crystal & symmetry & case & functional & mean separation of the defect's oxygen atom from 2 neighbouring carbon atoms [Å] & mean separation of the defect's sulfur atom from 3 neighbouring carbon atoms [Å] \\
\hline
C (carbon) & Fd-3m & substitutional O impurity adjacent to a substitutional S impurity, Cs geometry, charge q = +1 & PBEsol at r2SCAN's lattice & 1.396 & 1.699 \\